First-principles data

compound  case  method  remark  result
antiparallel bilayer of MoSi2N4 in AbBcBbA CbBaBbC stacking  bottom-up stacking notation, uppercase anions  HSE06 on r2SCAN+rVV10 geometries  not checked against measurements  valence band maximum relative to the vacuum above (at Γ) -5.840 eV; share of the valence band maximum on layer 1 from the bottom 50 %; share of the valence band maximum on layer 2 from the bottom 50 %; conduction band minimum relative to the vacuum above (at K) -3.491 eV; share of the conduction band minimum on layer 1 from the bottom 50 %; share of the conduction band minimum on layer 2 from the bottom 50 %
4-layer stack of InSe in AbbA CaaC AbbA BaaB stacking  bottom-up stacking notation, uppercase anions  r2SCAN+rVV10  not checked against measurements  valence band maximum relative to the vacuum above (at 0.11 of the way from Γ to K) -5.726 eV; share of the valence band maximum on layer 1 from the bottom 16 %; share of the valence band maximum on layer 2 from the bottom 37 %; share of the valence band maximum on layer 3 from the bottom 34 %; share of the valence band maximum on layer 4 from the bottom 14 %; conduction band minimum relative to the vacuum above (at Γ) -4.545 eV
1L-MoS$_2$ on polar 1L-CuGaP$_2$Se$_6$  2×2-on-1×1 heterostructure, misfit strain in the polar layer, its Cu side in contact, its dipole directed toward MoS$_2$  rev-vdW-DF2  not checked against measurements  valence band maximum relative to the vacuum above -5.708 eV; conduction band minimum relative to the vacuum above -4.748 eV
parallel bilayer of GaSe-type AlTe on InSe in AbbA BccB stacking  bottom-up stacking notation, uppercase anions, strained into a commensurate 1×1 cell  rev-vdW-DF2 with spin-orbit coupling  not checked against measurements  valence band maximum relative to the vacuum above (at 0.19 of the way from Γ to K) -5.329 eV; share of the valence band maximum on layer 1 from the bottom 27 %; share of the valence band maximum on layer 2 from the bottom 73 %; conduction band minimum relative to the vacuum above (at Γ) -4.408 eV; share of the conduction band minimum on layer 1 from the bottom 82 %; share of the conduction band minimum on layer 2 from the bottom 18 %
bilayer HfS$_2$ stacked AbC AcB with one layer rotated in plane by 180°  bottom-up stacking notation, uppercase anions  HSE06 on r2SCAN+rVV10 geometries  not checked against measurements  valence band maximum relative to the vacuum above (at Γ) -6.978 eV; share of the valence band maximum on layer 1 from the bottom 63 %; share of the valence band maximum on layer 2 from the bottom 37 %; conduction band minimum relative to the vacuum above (at M) -4.941 eV; share of the conduction band minimum on layer 1 from the bottom 28 %; share of the conduction band minimum on layer 2 from the bottom 72 %
WSe$_2$/MoSe$_2$/WSe$_2$ sandwich structure in the AbA/BcB/CbC configuration (bottom/middle/top)  bottom-up stacking notation, uppercase anions, strained into a commensurate 1×1 cell  r2SCAN+rVV10  not checked against measurements  valence band maximum relative to the vacuum above (at Γ) -5.208 eV; share of the valence band maximum on layer 1 from the bottom 20 %; share of the valence band maximum on layer 2 from the bottom 53 %; share of the valence band maximum on layer 3 from the bottom 27 %; conduction band minimum relative to the vacuum above (at K) -3.976 eV; share of the conduction band minimum on layer 1 from the bottom 0.00 %
5-layer stack of BN in Ab Bc Ca Ac Ca stacking  bottom-up stacking notation, uppercase anions  LDA  not checked against measurements  valence band maximum relative to the vacuum above -5.839 eV; conduction band minimum relative to the vacuum above -2.031 eV
monolayer SnS in the SnS-type structure  initially polar structure relaxed at +2% armchair strain and fixed zigzag cell length  r²SCAN  not checked against measurements  valence band maximum relative to the vacuum above -5.077 eV; conduction band minimum relative to the vacuum above -3.127 eV
2D In$_2$Se$_3$ (monolayer, structure type α-In$_2$Se$_3$)  biaxial strain ε = -2%, relaxation started from a polar configuration, tetrahedrally coordinated metal below and octahedrally coordinated metal above  r²SCAN  not checked against measurements  valence band maximum relative to the vacuum above -6.586 eV; conduction band minimum relative to the vacuum above -5.334 eV
AbA-BcB-CaC-AbA-BcB-CaC stacked 6-layer MoS$_2$  bottom-up stacking notation, uppercase anions  rev-vdW-DF2  not checked against measurements  valence band maximum relative to the vacuum above -5.621 eV; conduction band minimum relative to the vacuum above -4.792 eV
a parallel bilayer of MoSe2 in AbA BcB stacking  at +1% biaxial strain, sites lettered from the bottom, anions in capitals  r2SCAN+rVV10  not checked against measurements  valence band maximum relative to the vacuum above (at Γ) -5.340 eV; share of the valence band maximum on layer 1 from the bottom 47 %; share of the valence band maximum on layer 2 from the bottom 53 %; conduction band minimum relative to the vacuum above (at K) -4.202 eV; share of the conduction band minimum on layer 1 from the bottom 100 %; share of the conduction band minimum on layer 2 from the bottom 0.00 %
antiparallel bilayer of H-MoTe2 in AbA BaB stacking  bottom-up stacking notation, uppercase anions  rev-vdW-DF2  not checked against measurements  valence band maximum relative to the vacuum above -5.042 eV; conduction band minimum relative to the vacuum above -4.076 eV